First-principles data

Within HSE06+D3(BJ), RhCoO$_4$ (P2/m, No. 10) (remark: doubtful: the cell and its end members may not have kept one structure) is found to have an alloy formation enthalpy from the R$\bar{3}$m parent compounds CoO$_2$ and RhO$_2$ of -8.805 meV atom⁻¹.